First-principles data

| crystal | system | theory | result |
|---|---|---|---|
| gaseous NiOF | name: fluorooxonickel | ωB97M-V//ωB97X-D3(BJ) | Ni 3d share of the extra electron's orbital in the relaxed anion 63 %; Ni 4s share of the extra electron's orbital in the relaxed anion 27 %; O 2p share of the extra electron's orbital in the relaxed anion 8 %; root-mean-square radius of the extra electron's orbital in the relaxed anion 1.1 Å |
| gaseous Ni(MeCp)(OH) | name: hydroxo(methylcyclopentadienyl)nickel | ωB97M-V//ωB97X-D3(BJ) | Ni 3d share of the extra electron's orbital in the relaxed anion 73 %; Ni 4s share of the extra electron's orbital in the relaxed anion 13 %; C 2p share of the extra electron's orbital in the relaxed anion 11 %; root-mean-square radius of the extra electron's orbital in the relaxed anion 1.4 Å |